Calculated properties

a single Al adatom on Ru(0001); transition-state theory on PBEsol with r²SCAN+rVV10's prefactor (remark: the same calculation in r2SCAN+rVV10 missed its lab check on barriers); rate per path of hopping in the easiest direction (25 °C): 3.5e+09 s⁻¹; rate per path of hopping in the easiest direction (100 °C): 1.4e+10 s⁻¹; rate per path of hopping in the easiest direction (250 °C): 7.1e+10 s⁻¹; rate per path of hopping in the easiest direction (400 °C): 1.7e+11 s⁻¹
a single Cu adatom on Cu(100) with a quarter monolayer of I; transition-state theory on r²SCAN+rVV10 (remark: not checked against measurements; the added element's arrangement is assumed); rate per path of hopping in the easiest direction (25 °C): 22000 s⁻¹; rate per path of hopping in the easiest direction (100 °C): 960000 s⁻¹; rate per path of hopping in the easiest direction (250 °C): 7.1e+07 s⁻¹; rate per path of hopping in the easiest direction (400 °C): 7.7e+08 s⁻¹
single Ag adatom on a monolayer of Ag adopting the in-plane lattice of Mo(110); transition-state theory on PBEsol with r²SCAN+rVV10's prefactor (remark: not checked against measurements; the clean slab's structure differs between functionals; the added element's arrangement is assumed); rate per path of hopping in the easiest direction (25 °C): 1.5e+08 s⁻¹; rate per path of hopping in the easiest direction (100 °C): 9.6e+08 s⁻¹; rate per path of hopping in the easiest direction (250 °C): 7.9e+09 s⁻¹; rate per path of hopping in the easiest direction (400 °C): 2.5e+10 s⁻¹